Crystal  System  Theory  Mean Ir-O bond length [Å]  Mean Ir-C bond length [Å]  Mean bridged Ir-Ir distance [Å]  Shortest intermolecular H-H contact [Å]  Shortest intermolecular C-C contact [Å]  Shortest intermolecular C-H contact [Å]
solid Ir2(cod)2(OEt)2  molecular crystal, space group P2/c, 2 formula units per primitive cell  rev-vdW-DF2  2.088  2.102  2.852  2.20  3.38  2.91